DFT results

* NaLaSe2 in R-3m: r2SCAN+rVV10 formation energy -2.0 eV per atom
* YGe2 in P6/mmm: PBE formation energy -0.5 eV per atom
* AgAsS2 in Cc: r2SCAN+rVV10 formation energy -0.2 eV per atom
* CsVWO6 in P41: r²SCAN formation energy -2.5 eV per atom
* PrCdCo2O6 in R32: r²SCAN formation energy -1.8 eV per atom
* ZrTiInC in P-6m2: PBEsol formation energy -0.7 eV per atom
* MgNH in P4/nmm: vdW-DF-cx formation energy -0.7 eV per atom
* LaSn in P4/mmm: PBE formation energy -0.7 eV per atom
* LuYSb2 in R-3m: r²SCAN formation energy -1.3 eV per atom
* LiGe(CN2)N in P3m1: r²SCAN formation energy -0.2 eV per atom
* Zr7B10N2 in R-3m: r²SCAN formation energy -1.2 eV per atom
* MgRhSi in Pnma: PBEsol formation energy -0.7 eV per atom